Calculated properties

WC run on Al5Co4Ta(110) surface (space group P4/mmm, no. 123), 6.0 Å thick (remark: doubtful: it includes the strain energy of another functional's geometry) finished: specific surface energy = 2.5 J/m2
DFT-PBEsol run on B2Co5P (space group Fmmm, no. 69) (remark: doubtful: it relaxed to a cell whose proportions differ from the given one's by over 8%) finished: cell spin magnetic moment = 7.173 Bohr magnetons, largest single-site spin moment (m_max) = 0.510 Bohr magnetons
DFT-PBEsol run on Al2SeSi (space group I-42d, no. 122), phosphorus atom occupying a silicon lattice site, 1 out of 8 finished: ΔE_sub = -0.7 eV
optB88-vdW run on Hf5TiN5 (space group C2/m), (100) surface, 4.7 Å film finished: vacuum work function = 3.6 eV